Crystal; Symmetry; Case; expt.; Functional; Result
CaMn2Ni3; P6/mmm; -; -; r²SCAN; "ρ 5.95 g cm⁻³; E_coh per atom 3.88 eV atom⁻¹; Fermi-level density of states 0.298 per eV per atom"
ZrRhSi; Pnma; -; -; r²SCAN; "ρ 7.69 g cm⁻³; energy above the lowest-energy combination of other phases -83 meV per atom; E_coh per atom 6.43 eV atom⁻¹; Fermi-level density of states 0.61 per eV per atom"
NaTlPdF6; R3; -; -; r²SCAN; "ρ 5.30 g cm⁻³; energy above the lowest-energy combination of other phases 64 meV per atom; E_coh per atom 3.38 eV atom⁻¹"
NaCrTe2; P-3m1; -; -; r²SCAN; "ρ 5.20 g cm⁻³; energy above the lowest-energy combination of other phases -48 meV per atom; E_coh per atom 3.04 eV atom⁻¹"
Na2(HF)4F2·H2O; C2; -; -; r2SCAN+rVV10; "ρ 2.02 g cm⁻³; energy above the lowest-energy combination of other phases 44 meV per atom; E_coh per atom 3.56 eV atom⁻¹"
Ti2MoRu; Fm-3m; -; -; r²SCAN; "ρ 8.12 g cm⁻³; energy above the lowest-energy combination of other phases 76 meV per atom; E_coh per atom 5.72 eV atom⁻¹; Fermi-level density of states 0.83 per eV per atom"
ThTeSe; R-3m; -; -; r2SCAN+rVV10; "ρ 7.02 g cm⁻³; energy above the lowest-energy combination of other phases 152 meV per atom; E_coh per atom 5.52 eV atom⁻¹"
KBaCaNbO5; P4/nmm; -; -; r²SCAN; "ρ 4.57 g cm⁻³; E_coh per atom 5.63 eV atom⁻¹"
Sr2AsI; R-3m; -; -; r2SCAN+rVV10; "ρ 4.42 g cm⁻³; energy above the lowest-energy combination of other phases -57 meV per atom; E_coh per atom 3.81 eV atom⁻¹"
Zr3Mo2Ge3B; P6_3/mcm; -; -; r²SCAN; "ρ 7.97 g cm⁻³; energy above the lowest-energy combination of other phases 43 meV per atom; E_coh per atom 5.82 eV atom⁻¹; Fermi-level density of states 0.44 per eV per atom"
Co3Fe9O16; P-4m2; -; -; r2SCAN+U; "ρ 5.12 g cm⁻³; energy above the lowest-energy combination of other phases 12 meV per atom"
Be(OH)F; Ima2; -; -; r²SCAN; "ρ 1.95 g cm⁻³; energy above the lowest-energy combination of other phases 10 meV per atom; E_coh per atom 4.91 eV atom⁻¹"
Gd2MgPd2; P4/mbm; -; -; GGA-PBE; "ρ 7.94 g cm⁻³; energy above the lowest-energy combination of other phases 0 meV per atom; E_coh per atom 4.01 eV atom⁻¹; Fermi-level density of states 0.79 per eV per atom"
DyPdTl; P-62m; -; -; GGA-PBE; "ρ 11.61 g cm⁻³; energy above the lowest-energy combination of other phases 10 meV per atom; Fermi-level density of states 0.86 per eV per atom"
Mg2Mn2AsBr5; P-3m1; -; -; r2SCAN+U+rVV10; "ρ 4.17 g cm⁻³; energy above the lowest-energy combination of other phases -47 meV per atom"
KMnPO4; R-3; -; KMnPO4 (phase not stated): density 3.2 g/cm³ (single crystal, 293 K); r2SCAN+U; ρ 3.07 g cm⁻³
VMn2Sb3; P63/mcm; -; -; r²SCAN; "ρ 6.69 g cm⁻³; E_coh per atom 3.35 eV atom⁻¹; Fermi-level density of states 0.364 per eV per atom"
CaSi2B2O8; Pnma; -; density 2.992 g/cm³ (danburite, X-ray density); r²SCAN; "ρ 2.99 g cm⁻³; energy above the lowest-energy combination of other phases -13 meV per atom; E_coh per atom 6.57 eV atom⁻¹"
La2ZnAl3; R-3m; -; -; r²SCAN; "ρ 5.35 g cm⁻³; E_coh per atom 3.85 eV atom⁻¹; Fermi-level density of states 0.466 per eV per atom"
KVO3; R-3; -; KVO3 (orthorhombic, Pbcm): density 2.9 g/cm³ (directly measured); r²SCAN; "ρ 2.50 g cm⁻³; energy above the lowest-energy combination of other phases 27 meV per atom; E_coh per atom 5.32 eV atom⁻¹"
Li3VO4; I-42m; -; -; r2SCAN+D3; "ρ 2.74 g cm⁻³; energy above the lowest-energy combination of other phases 17 meV per atom"
NaEuTi2O6; Pmc2_1; -; -; r²SCAN; "ρ 5.42 g cm⁻³; energy above the lowest-energy combination of other phases -18 meV per atom; E_coh per atom 6.14 eV atom⁻¹"
GdFePO; P4/nmm; -; -; r²SCAN; "ρ 6.96 g cm⁻³; energy above the lowest-energy combination of other phases -37 meV per atom; E_coh per atom 5.77 eV atom⁻¹; Fermi-level density of states 0.05 per eV per atom"
CaCu6O8; Fm-3m; -; -; r²SCAN; "ρ 4.75 g cm⁻³; E_coh per atom 4.25 eV atom⁻¹; Fermi-level density of states 0.31 per eV per atom"
Li3B5O9; C2; -; -; r²SCAN; "ρ 1.84 g cm⁻³; E_coh per atom 6.09 eV atom⁻¹"
tetragonal CsPb2Br5; I4/mcm; -; -; GGA-PBE; "ρ 5.28 g cm⁻³; energy above the lowest-energy combination of other phases 6 meV per atom; E_coh per atom 2.86 eV atom⁻¹"
LiHgMoO4; P-1; -; -; GGA-PBEsol; ρ 5.80 g cm⁻³
LiMnTe2; P3_121; -; -; r²SCAN; "ρ 5.53 g cm⁻³; energy above the lowest-energy combination of other phases 72 meV per atom; E_coh per atom 3.01 eV atom⁻¹; Fermi-level density of states 0.33 per eV per atom"
Rb2PbBi2; Ibam; spin-restricted; -; r²SCAN; "ρ 5.54 g cm⁻³; E_coh per atom 2.10 eV atom⁻¹"
MnNb3N4; Pm-3m; -; -; r²SCAN; "ρ 7.68 g cm⁻³; E_coh per atom 6.21 eV atom⁻¹; Fermi-level density of states 0.433 per eV per atom"
Li2Y2Co15; C2/m; -; -; r²SCAN; "ρ 7.33 g cm⁻³; energy above the lowest-energy combination of other phases 42 meV per atom; E_coh per atom 4.36 eV atom⁻¹; Fermi-level density of states 0.67 per eV per atom"
CaNi6; I4/mmm; -; -; r²SCAN; "ρ 7.39 g cm⁻³; energy above the lowest-energy combination of other phases 111 meV per atom; E_coh per atom 4.24 eV atom⁻¹; Fermi-level density of states 0.94 per eV per atom"